Simulation summary

RhTe6Br3 (space group R-3c), I substituting for Br, 1 in 12 / r2SCAN+D3(BJ) / calculated widest gap near the Fermi level 1.322 eV / calculated gap between filled and empty levels 1.322 eV
monoclinic P2WO8 (space group C2/m), substitutional As impurity at the P site (site 2 of 2), 1 of 8 replaced / HSE03 / calculated widest gap near the Fermi level 3.399 eV / calculated gap between filled and empty levels 3.399 eV